{"formula": "Ti2W3Mo5Re4", "sg": "P4/mmm", "xc": "PBEsol", "K0 [GPa]": 294}
{"formula": "LiNb3", "sg": "P4/mmm", "xc": "PBEsol", "K0 [GPa]": 58}